Computed values

According to r²SCAN + T-matrix and Boltzmann transport, a chlorine-for-arsenic substitution in zinc-blende gallium arsenide (N_defect = 1e20 cm^-3, charge state +2, free-carrier scattering omitted) (remark: this method missed its lab check on dopants that give free carriers; the defect's scattering is probably a little low; rough, as a distortion around the defect is nearly unstable) has a lattice thermal conductivity at 300 K (free paths limited by boundaries to 20 nm) of 5.30 W/(m K), a lattice thermal conductivity at 300 K (free paths limited by boundaries to 100 nm) of 9.21 W/(m K) and a lattice thermal conductivity at 300 K (free paths limited by boundaries to 1000 nm) of 13.7 W/(m K). At the PBEsol (partly with r²SCAN force constants) + T-matrix and Boltzmann transport level, Ti on Zn's site in ZnInGaO4 (R3m) (ordered model, charge +2, no free-carrier scattering, 1e20 defects/cm³, averaged over directions) (remark: the same calculation in r2SCAN missed its lab check on dopants that give free carriers; the defect's scattering is probably a little low; the real, disordered material conducts heat much less well) shows a lattice thermal conductivity at 300 K (free paths limited by boundaries to 20 nm) of 4.84 W/(m K), a lattice thermal conductivity at 300 K (free paths limited by boundaries to 100 nm) of 8.32 W/(m K) and a lattice thermal conductivity at 300 K (free paths limited by boundaries to 1000 nm) of 14.1 W/(m K). At the r²SCAN + T-matrix and Boltzmann transport level, a molybdenum-for-silicon substitution in 4H-silicon carbide (4H polytype, quasi-cubic Si site, charge q = 0, spin moment 2 μB, defect density 1 × 10²⁰ cm⁻³, orientational average) (remark: this method missed its lab check; leaves out scattering by the defect's spin or reorientation) shows a lattice thermal conductivity at 300 K (free paths limited by boundaries to 20 nm) of 25.8 W/(m K), a lattice thermal conductivity at 300 K (free paths limited by boundaries to 100 nm) of 55.0 W/(m K) and a lattice thermal conductivity at 300 K (free paths limited by boundaries to 1000 nm) of 89.0 W/(m K). According to HSE06 (partly with r²SCAN force constants) + T-matrix and Boltzmann transport, a carbon-for-hafnium substitution in m-hafnia (direction-averaged, neutral vacancy-interstitial-type complex with carbon off-center, concentration 1x10^20 cm^-3) (remark: the same calculation in r2SCAN missed its lab check; the host's anharmonic force constants fit less well than usual) has a lattice thermal conductivity at 300 K (with only the defect's mass change) of 12.2 W/(m K) and a lattice thermal conductivity at 300 K (with only the defect's force-constant change) of 8.98 W/(m K). According to r²SCAN + T-matrix and Boltzmann transport, interstitial iron in cubic diamond (carbon) (defect charge -1, spin moment 1 μB, phonon-electron scattering not included) (remark: this method missed its lab check on dopants that give free carriers; leaves out scattering by the defect's spin or reorientation; rough, as its spin state depends on the k-points) has a lattice thermal conductivity at 300 K (1e17 defects/cm³) of 2300 W/(m K), a lattice thermal conductivity at 300 K (1e18 defects/cm³) of 2030 W/(m K), a lattice thermal conductivity at 300 K (1e19 defects/cm³) of 1050 W/(m K) and a lattice thermal conductivity at 300 K (1e20 defects/cm³) of 258 W/(m K). At the r²SCAN + T-matrix and Boltzmann transport level, a copper-for-aluminum substitution in cubic aluminum antimonide (N_defect = 1e20 cm^-3, charge state -2, free-carrier scattering omitted) (remark: this method missed its lab check on dopants that give free carriers; the defect's scattering is probably a little low) shows a lattice thermal conductivity at 300 K (free paths limited by boundaries to 20 nm) of 4.83 W/(m K), a lattice thermal conductivity at 300 K (free paths limited by boundaries to 100 nm) of 11.2 W/(m K) and a lattice thermal conductivity at 300 K (free paths limited by boundaries to 1000 nm) of 23.1 W/(m K). At the PBEsol (partly with r²SCAN force constants) + T-matrix and Boltzmann transport level, a fluorine-for-nitrogen substitution in wurtzite gallium nitride (P63mc) (charge state +2, free-carrier scattering neglected, directionally averaged) (remark: the same calculation in r2SCAN missed its lab check on dopants that give free carriers; the defect's scattering is probably a little low) shows a lattice thermal conductivity at 300 K (1e17 defects/cm³) of 224 W/(m K), a lattice thermal conductivity at 300 K (1e18 defects/cm³) of 220 W/(m K), a lattice thermal conductivity at 300 K (1e19 defects/cm³) of 190 W/(m K), a lattice thermal conductivity at 300 K (1e20 defects/cm³) of 113 W/(m K) and a lattice thermal conductivity at 300 K (1e21 defects/cm³) of 49.0 W/(m K). At the r²SCAN + T-matrix and Boltzmann transport level, an erbium-for-silicon substitution in beta-silicon nitride (P63/m) (charge state -1, free-carrier scattering neglected, directionally averaged) (remark: this method missed its lab check on dopants that give free carriers; the defect's scattering is probably a little low; rough, as it's largely extrapolated to long waves; this method makes the pure crystal's conductivity far too high) shows a lattice thermal conductivity at 300 K (1e21 defects/cm³) of 14.0 W/(m K). At the r²SCAN + T-matrix and Boltzmann transport level, a molybdenum-for-boron substitution in zinc-blende boron phosphide (q = +1, 2 unpaired spins, without phonon-carrier scattering) (remark: this method missed its lab check on dopants that give free carriers; leaves out scattering by the defect's spin or reorientation; rough, as it's largely extrapolated to long waves) shows a lattice thermal conductivity at 300 K (1e21 defects/cm³) of 37.1 W/(m K). At the HSE06 (partly with r²SCAN force constants) + T-matrix and Boltzmann transport level, interstitial Fe in wurtzite AlN (P63mc) (neutral, 2 unpaired electrons, 1e20 defects/cm³) (remark: the same calculation in r2SCAN missed its lab check; leaves out scattering by the defect's spin or reorientation) shows a lattice thermal conductivity at 300 K (perpendicular to c) of 143 W/(m K) and a lattice thermal conductivity at 300 K (along c) of 142 W/(m K). According to HSE06 (partly with r²SCAN force constants) + T-matrix and Boltzmann transport, F on P's site in zinc-blende GaP (F-43m) (charge +2, F relaxed off the site, no free-carrier scattering, 1e20 defects/cm³) (remark: the same calculation in r2SCAN missed its lab check on dopants that give free carriers; the defect's scattering is probably a little low) has a lattice thermal conductivity at 300 K (with only the defect's force-constant change) of 30.6 W/(m K). According to r²SCAN + T-matrix and Boltzmann transport, a nickel-for-silicon substitution in zinc-blende Ge0.5Si0.5 (modeled as ordered, uncharged defect) (remark: this method missed its lab check; rough, as it's largely extrapolated to long waves; rough, as its electronic state depends on the k-points; the real, disordered material conducts heat much less well) has a lattice thermal conductivity at 300 K (1e21 defects/cm³) of 5.05 W/(m K). According to PBEsol (partly with r²SCAN force constants) + T-matrix and Boltzmann transport, interstitial hydrogen in cubic boron arsenide (F-43m) (uncharged, spin moment 1 μB per defect, 1e20 defects per cm³) (remark: the same calculation in r2SCAN missed its lab check; leaves out scattering by the defect's spin or reorientation; from a small supercell, whose images affect the defect strongly; rough, as an atom is too loosely held to be harmonic) has a lattice thermal conductivity at 300 K (with only the defect's force-constant change, as if it had no mass) of 197 W/(m K). According to PBEsol (partly with r²SCAN force constants) + T-matrix and Boltzmann transport, a cobalt-for-aluminum substitution in cubic aluminum phosphide (q = -1, 3 unpaired spins, without phonon-carrier scattering) (remark: the same calculation in r2SCAN missed its lab check on dopants that give free carriers; the defect's scattering is probably a little low; leaves out scattering by the defect's spin or reorientation) has a lattice thermal conductivity at 300 K (1e17 defects/cm³) of 82.6 W/(m K), a lattice thermal conductivity at 300 K (1e18 defects/cm³) of 82.2 W/(m K), a lattice thermal conductivity at 300 K (1e19 defects/cm³) of 78.8 W/(m K), a lattice thermal conductivity at 300 K (1e20 defects/cm³) of 59.3 W/(m K) and a lattice thermal conductivity at 300 K (1e21 defects/cm³) of 26.8 W/(m K). At the r²SCAN + T-matrix and Boltzmann transport level, Sb on In's site in bixbyite In2O3 (Ia-3) (S6-symmetric In site, charge +2, no free-carrier scattering, 1e20 defects/cm³) (remark: this method missed its lab check on dopants that give free carriers; the defect's scattering is probably a little low) shows a lattice thermal conductivity at 300 K (free paths limited by boundaries to 20 nm) of 3.63 W/(m K), a lattice thermal conductivity at 300 K (free paths limited by boundaries to 100 nm) of 6.09 W/(m K) and a lattice thermal conductivity at 300 K (free paths limited by boundaries to 1000 nm) of 10.3 W/(m K). According to PBEsol (partly with r²SCAN force constants) + T-matrix and Boltzmann transport, a chromium-for-aluminum substitution in corundum (aluminum oxide) (charge state 0, 3 unpaired spins, isotropic average) (remark: the same calculation in r2SCAN missed its lab check; leaves out scattering by the defect's spin or reorientation) has a lattice thermal conductivity at 300 K (1e17 defects/cm³) of 36.5 W/(m K), a lattice thermal conductivity at 300 K (1e18 defects/cm³) of 36.4 W/(m K), a lattice thermal conductivity at 300 K (1e19 defects/cm³) of 36.2 W/(m K), a lattice thermal conductivity at 300 K (1e20 defects/cm³) of 34.4 W/(m K) and a lattice thermal conductivity at 300 K (1e21 defects/cm³) of 25.6 W/(m K). According to HSE06 (partly with r²SCAN force constants) + T-matrix and Boltzmann transport, a tantalum-for-aluminum substitution in zinc-blende aluminum arsenide (neutral defect with 2 unpaired electrons) (remark: the same calculation in r2SCAN missed its lab check; leaves out scattering by the defect's spin or reorientation) has a lattice thermal conductivity at 300 K (1e17 defects/cm³) of 99.3 W/(m K), a lattice thermal conductivity at 300 K (1e18 defects/cm³) of 93.4 W/(m K), a lattice thermal conductivity at 300 K (1e19 defects/cm³) of 68.9 W/(m K), a lattice thermal conductivity at 300 K (1e20 defects/cm³) of 30.5 W/(m K) and a lattice thermal conductivity at 300 K (1e21 defects/cm³) of 9.79 W/(m K). At the HSE06 (partly with r²SCAN force constants) + T-matrix and Boltzmann transport level, an oxygen-for-phosphorus substitution in zinc-blende indium phosphide (F-43m) (uncharged, spin moment 1 μB per defect, 1e20 defects per cm³) (remark: the same calculation in r2SCAN missed its lab check; leaves out scattering by the defect's spin or reorientation) shows a lattice thermal conductivity at 300 K (free paths limited by boundaries to 20 nm) of 4.58 W/(m K), a lattice thermal conductivity at 300 K (free paths limited by boundaries to 100 nm) of 11.8 W/(m K) and a lattice thermal conductivity at 300 K (free paths limited by boundaries to 1000 nm) of 28.0 W/(m K). According to r²SCAN + T-matrix and Boltzmann transport, an antimony-for-gallium substitution in β-gallium(III) oxide (octahedral Ga site, +2 charge state, phonon-carrier scattering neglected, defect concentration 1×10²⁰ cm⁻³, lattice parameters b < c < a) (remark: this method missed its lab check on dopants that give free carriers; the defect's scattering is probably a little low) has a lattice thermal conductivity at 300 K (along a) of 13.1 W/(m K), a lattice thermal conductivity at 300 K (along b) of 20.7 W/(m K) and a lattice thermal conductivity at 300 K (perpendicular to a and b) of 17.0 W/(m K). According to r²SCAN + T-matrix and Boltzmann transport, carbon at a substitutional site in diamond cubic silicon (Fd-3m) (neutral, defect concentration 1 × 10²⁰ cm⁻³) (remark: this method missed its lab check) has a lattice thermal conductivity at 300 K (with only the defect's mass change) of 146 W/(m K) and a lattice thermal conductivity at 300 K (with only the defect's force-constant change) of 125 W/(m K). At the r²SCAN + T-matrix and Boltzmann transport level, interstitial copper in zinc-blende boron nitride (q = -1, without phonon-carrier scattering) (remark: this method missed its lab check on dopants that give free carriers; the defect's scattering is probably a little low) shows a lattice thermal conductivity at 300 K (1e17 defects/cm³) of 809 W/(m K), a lattice thermal conductivity at 300 K (1e18 defects/cm³) of 766 W/(m K), a lattice thermal conductivity at 300 K (1e19 defects/cm³) of 574 W/(m K) and a lattice thermal conductivity at 300 K (1e20 defects/cm³) of 247 W/(m K). According to HSE06 (partly with r²SCAN force constants) + T-matrix and Boltzmann transport, a platinum-for-tin substitution in rutile tin dioxide (uncharged defects at 1E20/cm3, mean over crystal directions) (remark: the same calculation in r2SCAN missed its lab check) has a lattice thermal conductivity at 300 K (free paths limited by boundaries to 20 nm) of 11.5 W/(m K), a lattice thermal conductivity at 300 K (free paths limited by boundaries to 100 nm) of 21.7 W/(m K) and a lattice thermal conductivity at 300 K (free paths limited by boundaries to 1000 nm) of 34.0 W/(m K). At the r²SCAN + T-matrix and Boltzmann transport level, interstitial fluorine in rock-salt magnesium oxide (N_defect = 1e20 cm^-3, charge state -1, free-carrier scattering omitted) (remark: this method missed its lab check on dopants that give free carriers; the defect's scattering is probably a little low; may not be converged in the phonon mesh) shows a lattice thermal conductivity at 300 K (with only the defect's force-constant change, as if it had no mass) of 34.6 W/(m K).